Calculated properties

At the r2SCAN+U level, La2MnO6 in C2/c (at 600 kelvin) shows a phonon frequency below which 50% of the heat is carried for a grain size of 100 nm of 61 cm^-1 and a phonon frequency below which 90% of the heat is carried for a grain size of 100 nm of 341 cm^-1.

According to r2SCAN, ZnMnAlS4 in Imma (at 300 kelvin) has a phonon frequency below which 50% of the heat is carried for a grain size of 100 nm of 75 cm^-1 and a phonon frequency below which 90% of the heat is carried for a grain size of 100 nm of 194 cm^-1.

According to r2SCAN, BaSrGa4O8 in Imm2 (at 300 kelvin) has a phonon frequency below which 50% of the heat is carried for a grain size of 100 nm of 56 cm^-1 and a phonon frequency below which 90% of the heat is carried for a grain size of 100 nm of 252 cm^-1.

At the r2SCAN+rVV10 level, IrSb3S6 in P21/m (at 600 kelvin) shows a phonon frequency below which 50% of the heat is carried for a grain size of 100 nm of 57 cm^-1 and a phonon frequency below which 90% of the heat is carried for a grain size of 100 nm of 119 cm^-1.

According to r2SCAN+U, Sr2FeO3Cl in P4/nmm (at 600 kelvin) has a phonon frequency below which 50% of the heat is carried for a grain size of 100 nm of 81 cm^-1 and a phonon frequency below which 90% of the heat is carried for a grain size of 100 nm of 371 cm^-1.

According to r2SCAN+rVV10, AgCuCdSiTe4 in I-4 (at 300 kelvin) has a phonon frequency below which 50% of the heat is carried for a grain size of 100 nm of 32 cm^-1 and a phonon frequency below which 90% of the heat is carried for a grain size of 100 nm of 93 cm^-1.

According to r2SCAN+rVV10, Na2Se2 in P63/mmc (at 300 K) has a phonon frequency below which 50% of the heat is carried for a grain size of 100 nm of 50 cm^-1 and a phonon frequency below which 90% of the heat is carried for a grain size of 100 nm of 88 cm^-1.

At the r2SCAN level, Y3RuO6 in R-3 (at 300 kelvin) shows a phonon frequency below which 50% of the heat is carried for a grain size of 100 nm of 84 cm^-1 and a phonon frequency below which 90% of the heat is carried for a grain size of 100 nm of 203 cm^-1.